Computed values

Task: estimate the r2SCAN+SOC result for Cu4SiGeTe6 (Cm, monoclinic) ((100)-plane biaxial strain: -2.4%).
Answer: density of states within about 0.4 eV of the Fermi energy 0.199 states/eV per atom

Q: What does hybrid DFT (HSE06) give for SnIn7Pt4Rh2 (Pm, monoclinic) (-0.8% [100] uniaxial strain)?
A: The density of states within about 0.4 eV of the Fermi energy is 0.387 states/eV per atom.

Q: What does optB88-vdW give for NbSe2 (P6_3/mmc, hexagonal)?
A: The density of states within about 0.4 eV of the Fermi energy is 0.648 states/eV per atom.

Q: What does hybrid DFT (HSE06) give for V6TeSe (P3) (at 12 GPa)?
A: The density of states within about 0.4 eV of the Fermi energy is 0.409 states/eV per atom.

Task: estimate the DFT (r2SCAN) result for InAu2Sb (P21/m) (P21/m order with 40% unlike pairs) (remark: doubtful).
Answer: density of states within about 0.4 eV of the Fermi energy 0.371 states/eV per atom and total-energy difference E − E(ordered Pm) 11.70 meV/atom

Task: estimate the MS-PBEl result for RuMoNb6 (Fmmm, orthorhombic).
Answer: density of states within about 0.4 eV of the Fermi energy 0.714 states/eV per atom

Q: What does SCAN give for SnAl5Pd3Ru3 (Cmm2, orthorhombic) ((001)-plane biaxial strain: +1%)?
A: The density of states within about 0.4 eV of the Fermi energy is 0.214 states/eV per atom.

Task: estimate the DFT (r2SCAN) result for Pt4Nb3HfSi4 (Pm, monoclinic).
Answer: density of states within about 0.4 eV of the Fermi energy 0.482 states/eV per atom

Task: estimate the hybrid DFT (HSE06) result for PtPdB (Fdd2, orthorhombic).
Answer: density of states within about 0.4 eV of the Fermi energy 0.201 states/eV per atom

Task: estimate the DFT (PBEsol) result for Al8Ru2Ni3Rh3 (P4/mmm, tetragonal) ((001)-plane biaxial strain: +0.5%).
Answer: density of states within about 0.4 eV of the Fermi energy 0.349 states/eV per atom, energy relative to the unstrained structure 0.722 meV/atom and avg. in-plane stress (+ = tension) 1.586 GPa

Q: What does MS2 give for Ni4Co5WMo2 (Pmm2, orthorhombic) (P = 6 GPa)?
A: The density of states within about 0.4 eV of the Fermi energy is 1.141 states/eV per atom.

Task: estimate the DFT (r2SCAN) result for Ni4PdIrGe4Si2 (I4mm, tetragonal) ((100)-plane biaxial strain: +2.4%).
Answer: density of states within about 0.4 eV of the Fermi energy 0.464 states/eV per atom, energy relative to the unstrained structure 11.69 meV/atom and avg. in-plane stress (+ = tension) 5.539 GPa